DFT results

formula, space group, case, method, remark, calculated bandgap energy [eV]
hexagonal MgMoN2(11-20) surface, P63/mmc, d_slab = 5.8 Å, DFT (r2SCAN), doubtful: the gap is so narrow that the bands may be crossed or inverted, 0.02
tetragonal CaRuAsF(100) surface, P4/nmm, d_slab = 8.1 Å, rev-vdW-DF2, -, 0.00